Calculated properties

With transition-state theory on rev-vdW-DF2//r²SCAN+rVV10, we obtain for the reaction Cl* + aniline → NHPh* + HCl on Cl-terminated monoclinic HfO₂(1̄11) (2.3 terminal and 6.9 bridging Cl nm⁻²) (1.31 nm² surface unit cell, gas-phase pressure of 10 Pa) (remark: this method missed its lab check on sticking probabilities; a lower path may exist; includes the strain of a crowded layer; the saddle may be that of another motion) a log10 of the net rate per site in s⁻¹, ignoring competing reactions (150 °C) of -13.2, a log10 of the net rate per site in s⁻¹, ignoring competing reactions (250 °C) of -11.0, a log10 of the net rate per site in s⁻¹, ignoring competing reactions (350 °C) of -9.5 and a log10 of the net rate per site in s⁻¹, ignoring competing reactions (450 °C) of -8.4.

Calculations on the reaction [C7H6O]* + Ru(tmm)(CO)3 → [C7H6O]Ru(tmm)(CO)2* + CO (Ru(tmm)(CO)3 = tricarbonyl(trimethylenemethane)ruthenium) at a full inhibitor layer of benzaldehyde (bound by benzaldehyde → benzaldehyde*; 2.2 per nm²) on bare TiN(100) (1.78 nm² cell, gas at 10 Pa) with transition-state theory on rev-vdW-DF2//r²SCAN+rVV10 (remark: not checked against measurements; a higher saddle may lie on the way; an unconfirmed saddle; its electronic state is in doubt; other bonds change too; with estimated vibrations) yield a log10 of the net rate per site in s⁻¹, ignoring competing reactions (150 °C) of -18.0, a log10 of the net rate per site in s⁻¹, ignoring competing reactions (250 °C) of -15.1 and a log10 of the net rate per site in s⁻¹, ignoring competing reactions (350 °C) of -13.1.

With transition-state theory on optB88-vdW//r²SCAN+rVV10, we obtain for the reaction C4H7O2* + H2 → nPrCOOH + H* at a full inhibitor layer of butanoic acid (bound by nPrCOOH → C4H7O2* + ½ H2; 6.1 per nm²) on bare Cu(111) surface (1.48 nm² surface unit cell, gas-phase pressure of 10 Pa) (remark: r2SCAN+rVV10 missed its lab check on layers' densities and losses) a log10 of the net rate per site in s⁻¹, ignoring competing reactions (150 °C) of -5.2, a log10 of the net rate per site in s⁻¹, ignoring competing reactions (250 °C) of -3.6, a log10 of the net rate per site in s⁻¹, ignoring competing reactions (350 °C) of -2.6 and a log10 of the net rate per site in s⁻¹, ignoring competing reactions (450 °C) of -1.8.

With transition-state theory on HSE06-D3(BJ)//r²SCAN+rVV10, we obtain for the reaction O-[C3H9Si]* + SiH(NMe2)3 → O-SiH(NMe2)2* + [C3H9Si]NMe2 (SiH(NMe2)3 = tris(dimethylamino)silane) at a full inhibitor layer of (dimethylamino)trimethylsilane (bound by SiMe3(NMe2) + H* → SiC3H9* + C2H7N; 0.7 per nm²) on SiOCH, modeled as methylated amorphous SiO₂ with 2.8 Si-CH₃ and 1.4 OH per nm² (1.45 nm² surface unit cell, gas-phase pressure of 10 Pa) (remark: not checked against measurements; from a constrained structure, not a true saddle; one patch of a glass that a learned potential made; the slab may have a lower form; with estimated vibrations) a log10 of the net rate per site in s⁻¹, ignoring competing reactions (150 °C) of -18.9, a log10 of the net rate per site in s⁻¹, ignoring competing reactions (250 °C) of -15.9 and a log10 of the net rate per site in s⁻¹, ignoring competing reactions (350 °C) of -13.9.

With transition-state theory on rev-vdW-DF2//r²SCAN+rVV10, we obtain for the reaction [C6H5N]* + Hf(NMe2)4 → NMe2* + [C6H5N]Hf(NMe2)3 (Hf(NMe2)4 = tetrakis(dimethylamido)hafnium) at a full inhibitor layer of aniline (bound by aniline → C6H6N* + ½ H2; 4.0 per nm²), less one molecule per cell, on Ru(0001) with a (2×2) overlayer of 0.25 ML O in hcp hollow sites (1.76 nm² surface unit cell, gas-phase pressure of 10 Pa) (remark: not checked against measurements; the top may be a constrained point on the way into the layer; what leaves is a radical; with estimated vibrations) a log10 of the net rate per site in s⁻¹, ignoring competing reactions (150 °C) of -26.9, a log10 of the net rate per site in s⁻¹, ignoring competing reactions (250 °C) of -22.9 and a log10 of the net rate per site in s⁻¹, ignoring competing reactions (350 °C) of -20.0.

With transition-state theory on r²SCAN+rVV10, we obtain for the reaction Hf(NMe2)4 → C8H23HfN4* + H* (by C-H scission; Hf(NMe2)4 = tetrakis(dimethylamido)hafnium) at a full inhibitor layer of (tert-butyl)(dimethylamino)dimethylsilane (bound by SiMe2(tBu)(NMe2) → SiC8H20N* + ½ H2; 2.0 per nm²) on bare W(110) surface (1.48 nm² surface unit cell, gas-phase pressure of 10 Pa) (remark: not checked against measurements; a product has no bond to the surface, and might desorb; assumes that the H is carried off; the inhibitors move aside, over an unknown barrier; with estimated vibrations) a log10 of the net rate per site in s⁻¹, ignoring competing reactions (150 °C) of -25.2, a log10 of the net rate per site in s⁻¹, ignoring competing reactions (250 °C) of -21.7 and a log10 of the net rate per site in s⁻¹, ignoring competing reactions (350 °C) of -19.3.